r²SCAN predicts that Na4P3 (Cmcm) has a real part of the dielectric constant at a wavelength of 633 nm of 4.2 and an imaginary part of the dielectric function at 633 nm of 2.4.
r²SCAN gives NaLaCo4P4 (P4/mmm) a real part of the dielectric constant at a wavelength of 633 nm of 1.7 and an imaginary part of the dielectric function at 633 nm of 15.
r²SCAN predicts that Pd3Au12Zn (P4/mmm) has a real part of the dielectric constant at a wavelength of 633 nm of -8.2 and an imaginary part of the dielectric function at 633 nm of 11.
r²SCAN predicts that CaSc2Au4In (R-3m) has a real part of the dielectric constant at a wavelength of 633 nm of -5.7 and an imaginary part of the dielectric function at 633 nm of 16.
r²SCAN predicts that Mo2RhIr5 (Amm2) has a real part of the dielectric constant at a wavelength of 633 nm of 12 and an imaginary part of the dielectric function at 633 nm of 43.
r²SCAN gives CaScGe2 (Amm2) a real part of the dielectric constant at a wavelength of 633 nm of 9.5 and an imaginary part of the dielectric function at 633 nm of 11.
r²SCAN gives NiSnAs (P21/c) a real part of the dielectric constant at a wavelength of 633 nm of 6.3 and an imaginary part of the dielectric function at 633 nm of 35.
r²SCAN gives YSc2S2 (R-3m) a real part of the dielectric constant at a wavelength of 633 nm of -6.0 and an imaginary part of the dielectric function at 633 nm of 10.